DFT results

(110) Er₅Au₂Bi surface (I4/mcm, #140), terminated by half a layer of Er over Er₂Bi₂ | r2SCAN meta-GGA | electron work function 3.2 eV
CaSn (Cmcm), (001) surface, ending in half a plane of CaSn over CaSn | r2SCAN meta-GGA | electron work function 3.7 eV
(001) ZrVAl surface (Imma, #74), terminated by half a layer of V over Zr | r2SCAN meta-GGA | electron work function 3.8 eV
(100) Pd₅HgSe surface (P4/mmm, #123), terminated by Pd₂Hg over Pd₃Se | r2SCAN meta-GGA | electron work function 4.6 eV
CoRh2Se4 (C2/m), (001) surface, ending in Se over Co | r2SCAN meta-GGA | electron work function 5.5 eV
CoRu3 (P-6m2), (10-11) surface, ending in Ru over Co | r2SCAN meta-GGA | electron work function 4.7 eV
(110) kesterite Cu₂ZnSnS₄ surface, terminated by CuSnS₂ over S | r2SCAN meta-GGA | electron work function 5.3 eV [experimental value: Cu2ZnSnS4 (I-4): work function = 4.68 eV (single crystal, slight residual surface contamination, XPS)]
(100) SrMg₄Ge₂ surface (P4₂/mnm, #136), terminated by Sr over Mg | r2SCAN meta-GGA | electron work function 3.0 eV
ScAgAu3 (Cm), (11-2) surface, ending in ScAgAu3 over ScAgAu3 | r2SCAN meta-GGA | electron work function 4.5 eV
(001) LaAuZn₃ surface (Cmcm, #63), terminated by 2 Zn over LaAuZn | r2SCAN meta-GGA | electron work function 4.0 eV
(112̄0) WMo₃ surface (R3̄m, #166), terminated by WMo over 2 Mo | r2SCAN meta-GGA | electron work function 4.7 eV
(201̄) Cu₂CdSnSeS₃ surface (Cm, #8), terminated by CdSnS₂ over Cu₂SeS | r2SCAN meta-GGA | electron work function 5.2 eV